First-principles data

At the WC level, cubic Pb2CsFrF6 (space group Fm-3m) (remark: doubtful: it includes the strain energy of another functional's geometry) shows an energy of mixing from FrPbF3 and CsPbF3 in the Pm-3m structure of 0.092 meV/atom.